DFT results

the gas-phase dissociative electron attachment e⁻ + WO2(NEtMe)2 → WO(NEtMe)2 + O⁻ by B2GP-PLYP-D3(BJ)//ωB97X-D3(BJ) (remark: not checked against measurements) → reaction threshold energy from thermochemistry at 0 K 5.92 eV